First-principles data

the TaNbCrRu (110) surface in P4mm (10.9 Å thin film) was studied in r²SCAN (remark: doubtful: the cells may be in different spin or electronic states, so their differences needn't come from the stated change), where its film thickness measured between the outermost atomic centers equals 8.864 Å and its shortest interatomic distance d_min equals 2.499 Å.